{"compound": "ZrTiVN", "space_group": "P-6m2, #187", "system": "(0001)-plane biaxial strain: -3%, cell clamped out of plane", "method": "vdW-DF2", "density of electronic states g(E) within roughly 0.2 eV on either side of the Fermi level [states/eV per atom]": 1.075, "energy difference ΔE with respect to the unstrained lattice [meV per atom]": 33.15, "average of the two in-plane principal stresses (tension taken as positive) [GPa]": -12.50}
{"compound": "CrMnTe2", "space_group": "Pnnm, #58", "method": "DFT (LDA)", "density of electronic states g(E) within roughly 0.2 eV on either side of the Fermi level [states/eV per atom]": 0.819, "max. atomic spin moment ms [Bohr magnetons]": 2.880}